{"compound": "aluminum nitride (AlN)", "system": "vacancy-Ge pair (V_{Al}–Ge_{Al}), charge +1, spin 3/2, about Cs symmetry, nucleus: N with 1 Ge at 1.81 Å and 2 Al at 1.85 Å, 3.41 Å from the atom with the most spin", "method": "r2SCAN on HSE06 geometries", "remark": "in a test radical the isotropic part was over 25% off the all-electron value", "isotropic ¹⁴N hyperfine coupling a [MHz]": 8.56, "axial ¹⁴N hyperfine coupling b (A∥ = a + 2b) [MHz]": 3.38}